Computed values

Q: What does DD-PBE0 on HSE06 geometries give for Ca on Ga's site next to In on Ga's site in β-Ga2O3 (space group C2/m) (charge +1, spin 1, on the Ga site with 6 O at a mean 2.00 Å and the Ga site with 6 O at a mean 2.00 Å, about C1 symmetry)?
A: The integrated spin density summed over all Ca sites is 0.00 electrons, the integrated spin density summed over all Ga sites is -0.03 electrons, the integrated spin density summed over all In sites is 0.00 electrons and the integrated spin density summed over all O sites is 2.03 electrons.